At the TASK level, H interstitial near the Si(001) interface with Si3N4 (0.5 Å into Si from interface 1, 1 N bond(s) at q = +1, 1 Si bond(s) at q = -1) (remark: one site in one model; shallow levels aren't counted; its depth differs with its charge) shows an energetically favored charge state with EF at the VBM of silicon of 1 e and a stable charge state with the Fermi level at the conduction band minimum of Si of -1 e.